| formula | symmetry | functional | mass that the first step gives off as H2 [%] |
|---|---|---|---|
| trigonal ScIrH$_3$ | P-3m1 | r2SCAN | 1.26 |